{"compound": "Al(CH3CH(CH2)CH3)(Me-amd) adsorbed on Al/Cu-terminated θ-CuAl2(101)", "system": "Me-amd: N,N'-dimethylacetamidinate", "method": "rev-vdW-DF2", "nearest-neighbour Al_ads–Cu_surf distance [Å]": 2.37, "shortest adsorbate-surface Al-Al bond length [Å]": 2.91, "nearest-neighbour N_ads–Al_surf distance [Å]": 2.08, "longest Al–C bond in the adsorbed species [Å]": 2.46, "longest C–C bond in the adsorbed species [Å]": 1.54, "longest Al–N bond in the adsorbed species [Å]": 2.07}